Computed values

Within DFT (PBEsol), ZrSb (Fm3̄m) is found to have a D(E) averaged from about 0.2 eV below to about 0.2 eV above E_F of 0.638 states/eV per atom, a mean Fermi velocity ⟨v_F⟩ of 6.049 10⁵ m/s, a shear modulus (VRH average) of 40.77 GPa, an E_VRH of 107.7 GPa, an elastic stiffness c11 of 255.2 GPa and an elastic stiffness c12 of 23.01 GPa.